formula; space group; case; method; result
Co3Pt2Cu3Al8; Pmm2, #25; +2.4% (001) biaxial strain; DFT (LDA); density of states within about 0.4 eV of the Fermi level 0.418 states/eV per atom
MgFeO2; R-3m, #166; -; PET-OMat-S (machine-learned potential); volume 10.1 Å³/atom
CuAlAsI; -; two-dimensional structure, strained +2.4% along both in-plane axes; DFT-PBE; "mean distance to the nearest neighbour 2.500 Å; height between the outermost atoms 3.942 Å; shortest distance from As to its first shell of neighbours 2.315 Å; longest distance from As to its first shell of neighbours 2.459 Å"
Ta5Nb; P2/m; +1% biaxial strain in the (001) plane; r2SCAN+rVV10; calculated band gap 0.00 eV
ordered MgGe0.5Si0.5N2; Pc, #7; +2.4% axial strain in the [100] direction; DFT-PBEsol; volume 11.4 Å³/atom
Ga4SeS3; P3m1; +2.4% uniaxial strain along [1-100]; PBE+D3(BJ); "energy relative to the unstrained cell 3.556 meV/atom; uniaxial stress, positive in tension 2.227 GPa"
MgSnO2; Pm, #6; -; DFT-PBE; calculated band gap 0.78 eV
ZrSnS4; P-3m1, #164; -; DFT (LDA); volume 21.3 Å³/atom